Calculated properties

r2SCAN predicts that InAl2N3 in Cc has a powder d of 1.96 pm/V, a largest d with pump and harmonic polarised alike of 2.82 pm/V and a Miller ratio of 0.028 pm/V.

r2SCAN predicts that Ca₁₁Al₁₄O₃₂ in C2 has a powder d of 0.23 pm/V and a largest d with pump and harmonic polarised alike of 0.38 pm/V.